Computed values

tetragonal Rh5CuZn4 (P4/mmm) was studied in r2SCAN, where its cell volume per atom equals 13.2 Å^3/atom.
Within r2SCAN, monoclinic La3Pd2Ge7 (P2/m) is found to have a real relative permittivity (n² − k²) at 633 nm of -3.6 and an Im(ε) at 633 nm of 24.
LaPd2Si2 (I4/mmm) was studied in r2SCAN, where its modulus of rigidity equals 58.6 GPa, its Young's modulus of elasticity equals 153 GPa, its lateral contraction ratio ν equals 0.30, its crystallographic density D_x equals 7.41 g/cm^3, its incompressibility K equals 128 GPa and its A^U equals 0.23.
Within r2SCAN, AgSc(CO3)2 (C2/c) is found to have an electron DOS mass m_de of 2.5 m_e, an electron effective density of states (Nc) at 300 K of 9.7e+19 per cm³, a gap to the next-higher conduction band of 0.00 eV, a m_h* of 13 m_e, a density of states effective mass of holes of 17 m_e and an effective valence band density of states (300 K) of 1.7e+21 per cm³.
Sc6Cu2Al (Immm) was studied in r2SCAN, where its N_3d(E_F) of Sc in states/(eV·Sc atom) equals 0.90, its N_3d(E_F) of Cu in states/(eV·Cu atom) equals 0.13 and its N_3p(E_F) of Al in states/(eV·Al atom) equals 0.33.
monoclinic TlPHS3 (C2/m) was studied in r2SCAN, where its Bader partial charge averaged over Tl sites equals 0.71 e, its Bader partial charge averaged over P sites equals 1.39 e, its Bader partial charge averaged over H sites equals 0.25 e and its Bader partial charge averaged over S sites equals -0.78 e.
monoclinic La3Pd4Zn2 (C2/m) was studied in r2SCAN, where its average volume of lanthanum atoms by Bader partitioning equals 22.1 Å3, its average volume of palladium atoms by Bader partitioning equals 24.6 Å3 and its average volume of zinc atoms by Bader partitioning equals 17.4 Å3.
monoclinic La2Ir2Ge2C (C2/m) was studied in r2SCAN, where its per-atom electron population of the occupied Ge(4s) states equals 1.4, its centre of gravity of the occupied Ge 4s states with respect to the Fermi energy equals -9.13 eV, its per-atom electron population of the occupied Ge(4p) states equals 2.8, its centre of gravity of the occupied Ge 4p states with respect to the Fermi energy equals -3.34 eV, its per-atom electron population of the occupied C(2p) states equals 3.0 and its centre of gravity of the occupied C 2p states with respect to the Fermi energy equals -5.07 eV.